First-principles data

compound, symmetry, system, functional, remark, result
decomposition of surface-bound CH3OH to surface-bound CH2OH and H on Ru(0001) with 11.8 coadsorbed F atoms per nm², -, simulation cell of 1.02 nm² in the surface plane, harmonic transition-state theory on r2SCAN+rVV10//rev-vdW-DF2, "the same calculation in rev-vdW-DF2 missed its lab check on clean surfaces' barriers; the barrier may be too high, as the path starts above the reactants' lowest state", log10 of the forward rate constant in s⁻¹ (200 °C) -3.7; log10 of the forward rate constant in s⁻¹ (300 °C) -1.0; log10 of the forward rate constant in s⁻¹ (400 °C) 1.0
wurtzite AlN, P63mc, "Fe on Al's site, charge +1, spin 2, about C3v symmetry, nucleus: Al with 4 N at 1.89 Å, 5.01 Å from the atom with the most spin", r2SCAN on HSE06 geometries, the isotropic part lacks core polarization, isotropic ²⁷Al hyperfine coupling a -0.52 MHz; axial ²⁷Al hyperfine coupling b (A∥ = a + 2b) 0.12 MHz
a-InGaO (In:Ga = 3:1), -, "O atom (neighbours Ga at 1.81 Å (which has 4 O), In at 2.19 Å (5 O), In at 2.37 Å (7 O); 2.48 Å from the defect) at an O vacancy holding two H (charge 0; as two H on metals; the missing O was bonded to 2 In and 2 Ga; nearest metals Ga at 1.8 Å, In at 2.3 Å, Ga at 2.5 Å, In at 2.6 Å and Ga at 3.5 Å)", HSE06 ΔSCF on r2SCAN geometries, not checked against measurements; a learned potential made the glass, core-level O 1s binding-energy shift (relative to its element's mean in the defect-free film) -0.60 eV
4-atom niobium nucleus on the clean TiC(100) surface, -, "lowest total energy among the structures sampled, no cluster-surface reaction", r2SCAN+rVV10, this method missed its lab check, binding energy per atom against isolated adatoms (positive if bound) 1.01 eV; energy per atom relative to the bulk metal 1.21 eV; binding energy per atom against free atoms (positive if bound) 5.55 eV; energy to split into adsorbed clusters of 2 and 2 atoms 2.52 eV
Ge, "Fd-3m, No. 227", "periodically ordered alloy containing 1 Ti_Ge per 16 Ge lattice sites, electrically neutral F-43m cell of Ge15Ti, shear loading along [11-2] on (111), fully relaxed apart from the imposed shear", DFT (PBEsol), "not checked against measurements; the structure may change to another form before the highest stress; the unstrained cell is only metastable, so the peak may mark the guest's rearrangement and not the crystal's failure; earlier instabilities weren't tested; the guest probably rearranges at a first, lower peak", "ideal shear strength (a later, higher peak of the true stress) 3.36 GPa"
a-InZnO (In:Zn = 1:2), -, "O atom (bonded to 1 In and 3 Zn; to 2 In and 2 Zn without the defect; 3.45 Å from the defect) at an O vacancy (charge +2; the missing O was bonded to 1 In and 3 Zn; nearest metals Zn at 1.6 Å, Zn at 2.2 Å, Zn at 2.2 Å, In at 3.2 Å and In at 3.3 Å)", HSE06 on r2SCAN geometries, such values missed their lab check; a learned potential made the glass; includes a lasting rearrangement of the glass, quadrupole coupling C_Q of ¹⁷O 4.64 MHz
gas-phase ligand exchange MoO2(acac)2 + SiH2Cl2 → MoO2(acac)Cl + SiH2ClOC(CH3)(CHC(CH3)(O)), -, acac: acetylacetonate, ωB97X-D3(BJ), -, "activation entropy at 298 K and 1 bar (from separated reactants, singlet path) -198.2 J/(mol K); zero-point contribution to the activation enthalpy (from separated reactants, singlet path) 4.9 kJ/mol"
rutile GeO2, P42/mnm, "vacancy of Ge next to interstitial H, charge -3, Cs symmetry, local vibrational mode: the 2nd highest of 2, a bend or wag of H across its bond to O", DFT (r2SCAN), -, share of the mode's kinetic energy (on the defect's H) 0.87; share of the mode's kinetic energy (on an O 0.99 Å from the defect's H) 0.11; angle of the motion from the c axis (for the defect's H) 64 degrees